Simulation summary

rev-vdW-DF2 run on adsorbate-free Al(111) surface, ordered monolayer of the thiol C6H5F9S (R-SH → RS* + ½ H2, R = 1H,1H,2H,2H-perfluorohexyl), 2.9 molecules per nm², 1 per cell (remark: not checked against measurements) finished: φ (uncoated substrate) = 4.22 eV
DFT (r2SCAN) run on As-substituted diamond (Fd-3m, As/(As+C) = 1.56%, As content 2.8×10²¹ cm⁻³), periodic array of neutral dopants, at the undoped r2SCAN lattice (remark: the same calculation in HSE06 missed its lab check) finished: relative shift in the optical (conductivity) effective mass caused by the spin–orbit interaction (undoped host, rigid-band model, matched electron concentration) = 0.0 %
DFT (r2SCAN) run on amorphous In2O3, O atom (bonded to 4 In at 2.20 to 2.38 Å), defect-free, quenched sample 6 (remark: such values missed their lab check; a learned potential made the glass) finished: ¹⁷O quadrupolar coupling constant C_Q = -1.93 MHz, EFG asymmetry parameter η = 0.48
r2SCAN+rVV10 run on ZnTe in F-43m, interstitial Mn (remark: a lower state may be missing; the guest may have taken a host atom's site) finished: no. of unpaired electrons for defect charge +1 = 4, no. of unpaired electrons for defect charge 0 = 5, Mn site-projected magnetic moment inside the PAW augmentation sphere, defect charge +1 = 4.03 μ_B, Mn site-projected magnetic moment inside the PAW augmentation sphere, defect charge 0 = 4.17 μ_B
r2SCAN+rVV10 run on α-cristobalite SiO₂(101) surface with 4.9 single silanol groups per nm², band of the torsion of OH bonded to Si (one mode per cell) at the reacting site before the step Hf-O-H* + AlMe3 → Hf-O-AlMe2* + CH4 (earlier: HfCl4 binds at O-H and loses Cl as HCl, then H2O replaces the grafted group's Cl with OH, releasing HCl (three times)), 1.6 nm² cell (remark: such values missed their lab check in r2SCAN+rVV10) finished: harmonic frequency ω = 814 cm-1
r2SCAN + T-matrix and Boltzmann transport run on magnesium oxide (MgO) in Fm3̄m, No. 225, arsenic-on-magnesium substitution (As_{Mg}), neutral, 1 unpaired electron (remark: this method missed its lab check; leaves out scattering by the defect's spin or reorientation) finished: lattice thermal conductivity κL (300 K, 1e17 defects/cm³) = 53.7 W/m-K, κL at 300 K with 1 × 10¹⁸ defects/cm³ = 53.3 W/m-K, lattice thermal conductivity κl (300 K, 1e19 defects/cm³) = 50.0 W/m-K, lattice thermal conductivity at 300 K for a defect concentration of 1 × 10²⁰ cm⁻³ = 35.5 W/m-K, 300 K lattice thermal conductivity at a defect density of 1E21 cm-3 = 14.2 W/m-K
HSE06 on r2SCAN+rVV10 geometries run on Hf₀.₇₅Zr₀.₂₅O₂ with the monoclinic P21/c structure, Ba acceptors on 6.25% of the cation sublattice, O-site vacancies (3.12%) providing charge compensation, stress-free, one quasi-random Hf23Zr7Ba2O62 cell (remark: not checked against measurements) finished: highest occupied energy level vs. that of the polar Pca2_1 polymorph, aligned on the anions = -0.01 eV, conduction-band offset relative to the polar Pca21 phase (anion-aligned) = 0.14 eV
HSE06-D3(BJ)//r2SCAN+rVV10 run on ZnF₂(110) slab with one more ZnF₂ unit, ligand transfer F* + SiCl4 → Cl* + SiFCl3, which hands Cl to the added Zn atom (originally bonded to 5 F), 1.65 nm² cell (remark: r2SCAN+rVV10 missed its lab check on barriers; a barrierless path may exist; the product has a lower form) finished: overall activation barrier including product desorption (maximum energy increase from any state to a subsequent one) = 0.77 eV
DD-PBE0 on HSE06 geometries run on ordered Hf₀.₅Zr₀.₅O₂ in Pc, No. 7, magnesium-on-hafnium substitution adjacent to a strontium-on-hafnium substitution (Mg_{Hf}–Sr_{Hf}), polar orthorhombic phase, Hf and Zr in alternate (001) planes, charge -1, spin 1/2, about C1 symmetry, nucleus: O with 1 O at 1.33 Å, 1 Mg at 2.04 Å, 1 Sr at 2.42 Å and 1 Zr at 2.50 Å, 1.33 Å from the atom with the most spin (remark: this charge is never the stable one; the sign means little, as η is near 1) finished: e²qQ/h for ¹⁷O = -14.6 MHz
r2SCAN ΔSCF on r2SCAN+rVV10 geometries run on hydroxylated monoclinic ZrO2(001), with 7.5 bridging OH per nm², C atom (in C9H21O3Ti; bonded to H, O and 2 C; one of 3 alike) of the adsorbed product of the step O-H* + Ti(OiPr)4 → O-Ti(OiPr)3* + iPrOH, coverage 0.93 per nm² (remark: its lab check passed, but had no case like this; the product may have lower forms) finished: C 1s binding energy (referenced to the vacuum level of the adsorbate-free surface, calibrated to one measured line) = 291.35 eV
HSE06 ΔSCF on r2SCAN+rVV10 geometries run on bare a-Al₂O₃ surface, surface Al atom (bonded to 3 O, and to O of the adsorbate; 0.2 Å below the adsorbate-free surface's top heavy atom) beside intact adsorbed EtOH, coverage 0.90 per nm² (remark: one small patch, and a learned potential made the glass; its calibration, in a metal, may not carry over; at best metastable, as a reacted form is lower) finished: Al 2p3/2 binding energy (referenced to the vacuum level of the adsorbate-free surface, calibrated to one measured line) = 79.47 eV
r2SCAN on HSE06 geometries run on wurtzite aluminum nitride, beryllium-on-aluminum substitution adjacent to a magnesium-on-aluminum substitution (Be_{Al}–Mg_{Al}), charge -1, spin 1/2, about Cs symmetry, nucleus: N with 4 Al at 1.88 to 1.90 Å, 2.92 Å from the atom with the most spin, mean of 2 alike finished: net unpaired spin inside the atomic Voronoi polyhedron = 0.033 electrons
RPBE + harmonic transition-state theory on rescaled rev-vdW-DF2 geometries and vibrations run on outward diffusion of S at the Ti(0001) surface, 1.9 S atoms/nm², from its most stable site up to 2.15 Å deep to that on the surface (remark: not checked against measurements; magnetic, but relaxed without spin; a whole plane shifted sideways, so it may depend on the slab's size; rough, as the saddle is mainly a motion of other atoms) finished: log₁₀(k/s⁻¹) at 200 °C = 11.1, log₁₀(k/s⁻¹) at 300 °C = 11.4, log₁₀(k/s⁻¹) at 400 °C = 11.7
RPBE//rev-vdW-DF2 run on NO overlayer on Ti₅Si₃(0001) with both Si and Ti exposed, 1.44 nm² cell (remark: not checked against measurements; the surface itself rearranges; at best metastable in rev-vdW-DF2; the program warned about an electronic state; may be far too high, as forms that rebuild the surface were set aside) finished: E_ads per adsorbate at 9.0 nm⁻² (average, negative = bound) = -1.74 eV
DD-PBE0 on HSE06 geometries run on beta-gallium(III) oxide in C2/m, No. 12, strontium-on-gallium substitution (Sr_{Ga}), charge +1, spin 1, on the Ga site with 6 O at a mean 2.00 Å, about Cs symmetry, nucleus: Ga with 4 O at 1.81 to 1.89 Å, 1.89 Å from the atom with the most spin, mean of 2 alike (remark: a lower, rearranged state exists; the isotropic part lacks core polarization) finished: Fermi contact term for ⁶⁹Ga = -30.6 MHz, b(⁶⁹Ga) (axial hf term, A∥ = a + 2b) = 0.65 MHz
ωB97M-V/SMD//B3LYP-D4 run on the aqueous cleavage of the Si-N bond of Si(OSi(OH)3)(OH)2-NHSiH3 (a cluster model of nitride with silica on it) by HO2⁻ (keeping its O-O bond), 3 further explicit waters, etchant at 1 mol/L, associative path (remark: this method missed its lab check; ωB97M-V's Si-N barriers are far below those from measured etch rates) finished: in vacuo electronic energy contribution to the free energy of activation at 25 °C = 51.4 kJ mol⁻¹, continuum solvation term of the activation Gibbs energy ΔG‡ at 25 °C = -1.7 kJ mol⁻¹, vibrational zero-point term in the activation Gibbs energy at T = 25 °C = -10.7 kJ mol⁻¹, thermal enthalpy component of the free energy barrier at 25 °C = -1.0 kJ mol⁻¹, entropy correction (-TΔS) to the Gibbs activation energy at 25 °C = 3.4 kJ mol⁻¹
CCSD(T) with measured sublimation enthalpies and rev-vdW-DF2's formation energy of the solid run on reaction 3 NiCp(NO)(g) + AlCl3(g) + 21/2 H2(g) → Ni3Al(s) + 3 CpH(g) + 3 HCl(g) + 3 NH3(g) + 3 H2O(g) finished: enthalpy change of the reaction at 298 K = -7.96 eV
DD-RSH-CAM run on α-quartz germania, argon at an interstitial site (Arᵢ) (remark: the carriers may be the host's own; a lower state may be missing; the guest may have taken a host atom's site; this method missed its lab check) finished: maximum stable charge state = 2 e
DFT (r2SCAN) run on Cu_Mo substitutional defect at the (103) symmetric [010]-tilt grain boundary in C11b MoSi₂, one solute atom per 0.99 nm² (remark: not checked against measurements) finished: energy of the solute at its most stable segregation site minus that on a substitutional site in bulk MoSi₂ = -0.67 eV
DFT (r2SCAN) run on amorphous In-Ga-Zn oxide (In:Ga:Zn = 1:3:6), In atom (bonded to 5 O; 2.95 Å from the defect) at an O vacancy holding one H (charge -1; as H on metal; the missing O was bonded to 3 In and 1 Zn; nearest metals In at 2.1 Å, Zn at 2.3 Å, In at 2.4 Å, In at 2.4 Å and In at 3.1 Å) (remark: not checked against measurements; a learned potential made the glass; it may ionize in a larger cell; metals trap two of the electrons, and in HSE06 such forms are almost never as stable as charge +1; without the cell's charged background, about 0.2 eV higher per unit of positive charge; with the core hole its sign may differ) finished: In 1s XPS binding energy shift (initial-state approximation) referenced to the mean of all In sites in the defect-free film = -0.06 eV, In 1s binding energy shift in the initial-state approximation, relative to the same atom without the defect = 0.01 eV
DFT (r2SCAN) run on titanium on Ru sites in the RuAl(110) / Si-terminated 3C-SiC(111) coincidence interface, substituting for Ru 3.2 Å from the interface plane, one solute atom per 1.64 nm², matched at 13:20 surface cells, rotated by 16.1°, SiC strained by 0.8% and -1.3% (remark: not checked against measurements; an idealized interface, with no sites tried inside the SiC; the host has moments that may be an artifact) finished: E_seg vs. substitutional solute in bulk RuAl (E_seg < 0: segregation favored) = -0.08 eV
HSE06 on r2SCAN geometries run on amorphous 1:1:4 indium-gallium-zinc oxide, In atom (bonded to 4 O and 1 H; to 5 O without the defect; 1.89 Å from the defect) at an O vacancy holding two H (charge 0; as two H on metals; the missing O was bonded to 2 In and 2 Zn; nearest metals In at 2.0 Å, Zn at 2.1 Å, Zn at 2.2 Å, In at 2.9 Å and Ga at 3.1 Å) (remark: such values missed their lab check, which had only other elements; a learned potential made the glass) finished: ¹¹⁵In quadrupolar coupling constant C_Q = 187 MHz
PBE0-D3(BJ)/SMD//B3LYP-D4 with no outer waters run on cathodic half-reaction [TeOF₅(OH)]²⁻ + 2 H⁺ + 2 e⁻ → [TeF₅(OH)]²⁻ + H₂O in aqueous medium (remark: the same calculation in ωB97M-V/SMD missed its lab check; the method's mean absolute error on like measurements is 0.38 V) finished: standard reduction potential vs. SHE = 1.32 V
BEEF-vdW on rev-vdW-DF2 geometries run on bare Re(0001), ordered monolayer of the thiol C8H18S (R-SH → RS* + ½ H2, R = octyl), 4.36 molecules per nm², 2 per cell (remark: this kind of calculation missed its lab check; such changes were mostly too negative) finished: work function change upon coating = -1.77 eV
r2SCAN on HSE06 geometries run on zinc-blende SiGe in F-43m, Ir on Si's site, an ordered alloy, charge 0, spin 1/2, about C3v symmetry, nucleus: Ge with 1 Ir at 2.39 Å and 3 Si at 2.39 Å, 2.39 Å from the atom with the most spin finished: net unpaired spin inside the atomic Voronoi polyhedron = 0.159 electrons
r2SCAN+rVV10 run on initially bare amorphous InGaZnO4, after replacing 7.7 O per nm² by 2 Cl each, 1.16 nm² cell (remark: a rebuilt layer, which a real surface needn't reach; one patch of a glass that a learned potential made) finished: mean net atomic charge (Bader) before modification, surface Zn that gains 1 added Cl neighbors = 1.33 e, q_Zn from Bader analysis, averaged over surface Zn with 1 bonded added Cl, after modification = 1.29 e, dbb(Zn–O), mean over intact back bonds, before modification, surface Zn bonded to 1 added Cl = 1.929 angstrom, dbb(Zn–O), mean over intact back bonds, after modification, surface Zn bonded to 1 added Cl = 1.966 angstrom
ωB97M-V/SMD//B3LYP-D4 run on Ge-Ge scission by HF₂⁻(aq) (Ge model cluster: GeH₂(GeH₃)-GeH₃), 1 further explicit water, etchant at 1 mol/L, direct path with no adduct (remark: this method missed its lab check; with so few waters the separated reactants lie too high, so the etchant seems too reactive) finished: Gibbs free energy of association of the separated reactants into the reactant complex at 25 °C = 31.1 kJ mol⁻¹, Gibbs energy of the transition state relative to the separated reactants (2 Ge-F bonds form, Ge-Ge breaks and H transfer, 25 °C) = 141.0 kJ/mol, Gibbs energy ΔG of the post-reactive complex relative to the reactants at infinite separation (25 °C) = 35.7 kJ mol⁻¹
ωB97M-V//ωB97X-D3(BJ) run on reactant complex of the gas-phase abstraction Co(tmeda)Cl2 + Cl → Co(CH3N(CH2)CH2CH2N(CH3)CH3)Cl2 + HCl, triplet; tmeda: tetramethylethylenediamine (remark: not checked against measurements) finished: enthalpy relative to the separated reactants at 298 K = -91.2 kJ mol⁻¹
PBE0-D3(BJ)//ωB97X-D3(BJ) run on gas-phase oxidative addition NbCp(CO)3 + H2O → NbHCp(OH)(CO)3 (remark: the same calculation in ωB97M-V missed its lab check on transition metals' reaction enthalpies) finished: ΔrH(298 K) = -52.3 kJ mol⁻¹
DFT (r2SCAN) run on amorphous ternary oxide containing gallium and zinc in a mole ratio of 1 to 2, O atom (bonded to 4 Zn; 3.17 Å from the defect) at interstitial H (charge -1; as a hydroxyl; nearest metals Zn at 2.5 Å, Ga at 2.5 Å, Zn at 2.6 Å, Zn at 2.7 Å and Zn at 3.0 Å) (remark: not checked against measurements; a learned potential made the glass; metals trap two of the electrons, and in HSE06 such forms are almost never as stable as charge +1; includes a lasting rearrangement of the glass; without the cell's charged background, about 0.2 eV higher per unit of positive charge; with the core hole its sign may differ) finished: O 1s XPS binding energy shift (initial-state approximation) referenced to the mean of all O sites in the defect-free film = 0.14 eV, O 1s binding energy shift in the initial-state approximation, relative to the same atom without the defect = 0.29 eV
DFT (r2SCAN) run on niobium disilicide (NbSi₂) in P6₂22, No. 180, B at a vacancy trap on the Si sublattice, B next to 7 Si and 5 Nb (remark: not checked against measurements) finished: interstitial B–vacancy binding energy without zero-point correction (positive = attractive) = 1.71 eV, Eb of interstitial B to the vacancy (with ZPE, Eb > 0 for attraction) = 1.77 eV
TASK run on a C vacancy near the interface of SiO2 on the polar faces of 4H-SiC (model 3), 5.8 Å into the 4H-SiC from interface 2, the C face, (000-1), of 4H-SiC against SiO2, at a site bonded to 4 Si (remark: one site in one model; the same calculation in HSE06 missed its lab check) finished: +2/+1 trap level above the valence band edge of 4H-SiC = 1.27 eV, +1/0 trap level above the valence band edge of 4H-SiC = 1.36 eV, 0/-2 trap level above the valence band edge of 4H-SiC = 2.43 eV